First-principles data

With HSE, we obtain for ZnGa2Po3Te in Cm a calculated electronic band gap of 0.48 eV. Calculations on the (0001) surface of TiW3 in R-3m (5.5 Å film) with HSE yield a near-Fermi-level density of states (DOS, window half-width ≈ 0.2 eV) of 0.806 states/eV per atom. With GGA-PBEsol, we obtain for FeRh4 (001) in No. 139 (9.2-Å-thick slab) (remark: not the ground state) a magnetic moment of 0.45 μB per atom. With r²SCAN+SOC, we obtain for C5Hf4Nb (100) in No. 87 (10.8-Å-thick slab) a work function φ of 3.62 eV.